Computed values

| Compound | Theory | Lattice constant a [Å] | Lattice constant c [Å] | lab value |
|---|---|---|---|---|
| chalcopyrite silver indium telluride | rVV10 | 6.591 | 13.040 | a = 6.42, c = 12.59 Å (chalcopyrite, 298 K) |